formula & symmetry & case & method & remark & result \\
\hline
AlScK₂F₄Cl₄ & I4/mmm & - & PET-MAD-S 1.6 (machine-learned potential) & - & lowest optical phonon frequency at Γ (imaginary shown as negative) -39.51 1/cm \\
intermetallic Mn₂Co₃Zn & P3̄m1 & - & r2SCAN meta-GGA & - & V/N 11.8 Å³ per atom \\
WRb₂ClI₂Br₃ & Fmm2 & - & r2SCAN meta-GGA & - & maximum first-shell Rb–neighbour separation r_max 3.891 angstrom \\
intermetallic Ti₅Co₂ & C2/c & at a pressure of 15 GPa & HSEsol & doubtful: the average over energy may be far from the value at the Fermi level itself, and can even change the other way & D(E) averaged from about 0.4 eV below to about 0.4 eV above E_F 0.424 states/eV per atom \\